DFT results

| Formula | Case | Functional | Remark | ε(+1/-1) − E_VBM, InAs [eV] | EC − Et (+1/-1, InAs) [eV] | Fermi level above the amorphous Al2O3 VBM at which charge states +1 and -1 have equal formation energy [eV] | Trap level (+1/-1) below EC of a-Al2O3 [eV] |
|---|---|---|---|---|---|---|---|
| interstitial H near the Al2O3/In-terminated InAs(001) interface | 0.1 Å into the amorphous Al2O3 from interface 2, the lower cation-terminated (001) face of InAs against Al2O3, bonded to 1 O at charge +1, bonded to 1 O at charge -1 | HSE06 | one site in one model; one charge is only metastable; includes a wider rearrangement of the stack; the H stays a proton, with its electrons on the stack's own atoms; an unsure charge correction; this method missed its lab check | 0.77 | -0.53 | 2.61 | 2.83 |